Task: estimate the r2SCAN result for Mo4AlC3 (P63/mmc, no. 194).
Answer: volume 12.1 Å³ per atom

Task: estimate the SevenNet-0 (machine-learned potential) result for CaAgGaSb2 (P3m1, no. 156).
Answer: energy of formation -0.40 eV per atom

Q: What does WC give for ZnAl (Fd-3m) (on the lattice of LiAl) (remark: doubtful)?
A: The density of states within about 0.2 eV of the Fermi level is 0.347 states/eV per atom.

Q: What does PBE0 give for Mg2TiO4 (P4122)?
A: The computed smallest direct gap is 5.991 eV.

Task: estimate the PBE+U result for Bi3Fe2CoO9 (C2/m).
Answer: lattice constant a 17.69 Å, lattice constant b 7.945 Å, lattice constant c 5.624 Å and β of the conventional cell 107.5 °

Task: estimate the PBE result for ordered Mg0.5Zn0.5O (Pmn21, no. 31) (remark: without LO-TO splitting).
Answer: top optical phonon 532 cm⁻¹

Q: What does LDA give for umangite (Cu3Se2) (+2% (001) biaxial strain, out-of-plane dimension fixed)?
A: The density of states within about 0.2 eV of the Fermi level is 0.839 states/eV per atom.

Task: estimate the PBEsol result for FePtNi2 (Pmma, no. 51).
Answer: longest distance from Fe to its first shell of neighbours 2.768 Å